Computed values

1. Σ3 (55-1)/(117)[1-10] asymmetric tilt GB in B1-TaC: r²SCAN (remark: not checked against measurements; a lower structure may exist) separation energy per unit area with respect to the crystal's relaxed free surfaces 4.06 J/m2
2. the Σ19 (116)[1-10] symmetric tilt grain boundary in bcc Fe: r²SCAN (remark: not checked against measurements; r2SCAN probably overstates its magnetism) separation energy per unit area with respect to the crystal's relaxed free surfaces 3.65 J/m2
3. Σ53 (6-41)[11-2] symmetric tilt grain boundary in bcc W: r²SCAN (remark: not checked against measurements) separation energy per unit area with respect to the crystal's relaxed free surfaces 4.88 J/m2, work of separation of the perfect crystal along the grain boundary planes 7.74 J/m2
4. Σ33(441)[1-10] symmetric tilt boundary in a bcc Ta bicrystal: r²SCAN (remark: not checked against measurements; may depend on the cell's size) separation energy per unit area with respect to the crystal's relaxed free surfaces 4.26 J/m2
5. m-ZrO2 (102) twin boundary: r²SCAN (remark: not checked against measurements) separation energy per unit area with respect to the crystal's relaxed free surfaces 1.97 J/m2, work of separation of the perfect crystal along the grain boundary planes 2.96 J/m2
6. the (30-32) twin boundary in WC-type MoP: r²SCAN (remark: not checked against measurements) separation energy per unit area with respect to the crystal's relaxed free surfaces 2.75 J/m2, work of separation of the perfect crystal along the grain boundary planes 4.41 J/m2
7. Σ3 (111)[1-10] symmetric tilt grain boundary in rock-salt MgO: r²SCAN (remark: not checked against measurements) separation energy per unit area with respect to the crystal's relaxed free surfaces 10.80 J/m2, work of separation of the perfect crystal along the grain boundary planes 11.49 J/m2
8. fcc Ag Σ83(735)[11-2] STGB: r²SCAN (remark: not checked against measurements) separation energy per unit area with respect to the crystal's relaxed free surfaces 1.58 J/m2, work of separation of the perfect crystal along the grain boundary planes 2.13 J/m2
9. the Σ31 (651)[-111] symmetric tilt grain boundary in fcc Al: r²SCAN (remark: not checked against measurements) separation energy per unit area with respect to the crystal's relaxed free surfaces 1.70 J/m2, work of separation of the perfect crystal along the grain boundary planes 2.25 J/m2
10. the (110) twin boundary in B20 CoSi: r²SCAN (remark: not checked against measurements; r2SCAN probably overstates its magnetism; a lower structure may exist) separation energy per unit area with respect to the crystal's relaxed free surfaces 3.20 J/m2
11. Σ3 [1-10] (11-1)/(-1-15) asymmetrical tilt grain boundary in diamond-structure carbon: r²SCAN (remark: not checked against measurements; a lower structure may exist; the boundary was relaxed in a higher electronic state) separation energy per unit area with respect to the crystal's relaxed free surfaces 8.85 J/m2
12. Σ7 (21-30)[0001] symmetric tilt grain boundary in hcp Zr: r²SCAN (remark: not checked against measurements; r2SCAN puts another bulk phase lower; a lower structure may exist; may depend on the cell's size) separation energy per unit area with respect to the crystal's relaxed free surfaces 3.12 J/m2
13. m-HfO2 (-301) twin boundary: r²SCAN (remark: not checked against measurements; a lower structure may exist) separation energy per unit area with respect to the crystal's relaxed free surfaces 3.13 J/m2
14. Σ29 (520)[001] symmetric tilt grain boundary in rock-salt TiN: r²SCAN (remark: not checked against measurements) separation energy per unit area with respect to the crystal's relaxed free surfaces 2.27 J/m2, work of separation of the perfect crystal along the grain boundary planes 4.26 J/m2